Computed values

- ilmenite cadmium metastannate, neutral tin vacancy, 40-site supercell: SCAN computed widest gap near the Fermi level 1.096 eV, computed gap between filled and empty levels 0.000 eV [expt.: undoped CdSnO3 (ilmenite, R-3): band gap 3.07 eV]
- GeSi3 (space group P2/m, #10), substitutional boron impurity at the silicon site (next to 1 Ge and 3 Si), 1 of 24 replaced: DFT (PBEsol) substitution energy 0.73 eV
- NbTaC2 (space group Pmm2, #25): DFT (PBEsol) lattice constant a 2.858 Å, lattice constant b 3.027 Å, lattice constant c 5.243 Å
- zirconium pentatelluride (space group Cmcm, #63), 2D sheet, layer count 2: rev-vdW-DF2 work function 4.62 eV
- CsK (space group P4/mmm): DFT (PBEsol) volume 86.3 Å³/atom
- Ge2SiC (space group P3m1), (11-20) surface, 8.8 Å film: DFT (PBEsol) surface energy 0.71 J/m2
- AlB2-type tantalum diboride, substitutional niobium impurity at the tantalum site, (0001)-oriented, in-plane biaxial strain of +0.75%, 1 of 8 sites doped: DFT (PBE) substitution energy -0.32 eV
- Nb3SbO10 (space group Cm): DFT (PBE) (remark: doubtful) electron effective mass 1.54 m_e
- 1T-platinum(IV) selenide (space group P-3m1, #164): r2SCAN+rVV10 (remark: doubtful: it includes the strain energy of another functional's geometry) formation energy -0.43 eV/atom
- L12 PtCo3, (111) facet, thickness t = 6.2 Å: SevenNet-0 (machine-learned potential) surface energy 1.71 J/m2
- AgCo, thin (11-20)-oriented layer, ~8 Å thick, outermost Ag replaced by Pd: RPBE density of states within about 0.2 eV of the Fermi level 1.057 states/eV per atom, spin polarisation near the Fermi level -76.44 %, largest spin moment on one atom 1.934 μB
- Zn2SnSiO6 (space group R-3): MACE-MPA-0 (machine-learned potential) bulk modulus 158 GPa
- indium(II) sulfide (space group R3m, #160), 2D sheet, 1L: HSE06@PBE electron affinity 4.29 eV
- ScInGa2O6 (space group P-3m1), neutral Sc interstitial, 30-atom cell: r2SCAN meta-GGA (remark: doubtful) net spin moment of the cell 0.255 μB, largest spin moment on one atom 0.038 μB
- MoTiN2 (space group P-3m1, #164), (10-10) facet, thickness t = 7.4 Å: vdW-DF-cx work function 4.13 eV
- thorium orthogermanate (space group I41/amd, #141): DFT (PBEsol) formation energy -2.84 eV/atom